NbS₂, nanosheet | DFT (LDA) | N(E) within ~0.2 eV of EF: 0.863 states/eV per atom
TaS2, sheet, two layers, parallel, S over S | rev-vdW-DF2 | N(E) within ~0.2 eV of EF: 0.516 states/eV per atom | interlayer binding energy Eb of the two sheets: 0.265 J m-2
NbOS, nanosheet, bilayer, parallel stacking, O above a hollow site | DFT (LDA) | N(E) within ~0.2 eV of EF: 1.188 states/eV per atom
CoTe₂, nanosheet, 2L, θ = 180°, Te atop Te | PW91 | N(E) within ~0.2 eV of EF: 0.601 states/eV per atom